Relaxed structures from a DFT study of the gas-phase silylation Co(acac)2 + SiHCl3 → Co(SiCl3)(acac) + Hacac; Hacac: acetylacetone (enol), acac: acetylacetonate

They can include metastable forms and fragments. Learned potentials proposed many of the starting structures.

A free molecule (5 C, 3 Cl, 1 Co, 7 H, 2 O and 1 Si atoms, quartet), relaxed in ωB97X-D3(BJ):
19
pbc="F F F"
Co 1.545 0.629 -0.416
C -0.3 -2.537 1.617
H 0.347 -2.579 2.507
H -1.341 -2.728 1.909
H 0.041 -3.326 0.93
C -0.123 -1.199 0.949
O 1.075 -0.927 0.591
C -1.232 -0.352 0.771
H -2.197 -0.711 1.128
C -1.193 0.939 0.212
C -2.451 1.764 0.138
H -2.293 2.705 0.687
H -2.641 2.028 -0.914
H -3.323 1.239 0.549
O -0.144 1.509 -0.249
Cl 4.989 0.024 -1.681
Si 3.148 0.836 -2.149
Cl 3.532 2.793 -2.69
Cl 2.56 -0.107 -3.891

A free molecule (5 C, 3 Cl, 1 Co, 7 H, 2 O and 1 Si atoms, doublet), relaxed in ωB97X-D3(BJ):
19
pbc="F F F"
Co -0.783 1.283 -0.828
C -1.151 -1.84 1.878
H -1.978 -2.363 1.373
H -1.589 -1.253 2.699
H -0.448 -2.577 2.287
C -0.495 -0.9 0.898
O -1.281 -0.022 0.403
C 0.869 -1.039 0.601
H 1.421 -1.837 1.097
C 1.564 -0.21 -0.298
C 3.033 -0.439 -0.553
H 3.434 -1.281 0.026
H 3.587 0.478 -0.301
H 3.183 -0.626 -1.627
O 1.044 0.756 -0.941
Cl -3.939 2.151 -2.772
Si -2.558 2.495 -1.301
Cl -0.692 3.053 -2.314
Cl -3.219 4.17 -0.329

The reactants' complex (10 C, 3 Cl, 1 Co, 15 H, 4 O and 1 Si atoms, quartet), relaxed in ωB97X-D3(BJ):
34
pbc="F F F"
Co -0.107 -0.193 0.458
C -1.681 3.07 2.626
H -0.769 3.686 2.661
H -2.553 3.717 2.463
H -1.771 2.566 3.6
C -1.52 2.025 1.547
O -0.54 1.229 1.71
C -2.427 2.007 0.468
H -3.213 2.763 0.47
C -2.403 1.116 -0.62
C -3.419 1.27 -1.725
H -2.891 1.568 -2.645
H -4.187 2.02 -1.492
H -3.893 0.297 -1.919
O -1.566 0.167 -0.787
C 3.784 -1.283 -0.825
H 4.271 -0.342 -0.527
H 3.635 -1.236 -1.915
H 4.434 -2.133 -0.584
C 2.436 -1.374 -0.153
O 1.682 -0.355 -0.315
C 2.102 -2.533 0.568
H 2.855 -3.319 0.62
C 0.873 -2.774 1.219
C 0.666 -4.086 1.939
H 0.436 -3.879 2.995
H 1.539 -4.748 1.876
H -0.212 -4.592 1.508
O -0.112 -1.972 1.263
Cl 0.701 2.56 -1.241
Si 0.878 1.334 -2.846
H 0.424 -0.027 -2.588
Cl -0.265 2.12 -4.342
Cl 2.814 1.332 -3.467
